DFT results

GGA-PBEsol predicts that a single Al adatom on Zr(0001) has a shortest distance to an Zr atom at the transition state of the lowest-barrier hop of 2.69 Å, an adatom height at the transition state of the easiest hop, relative to the clean surface's outermost atom of 1.99 Å and an adatom local spin magnetic moment, magnitude, by Hirshfeld analysis at the saddle of the minimum-barrier hop of 0.00 μ_B.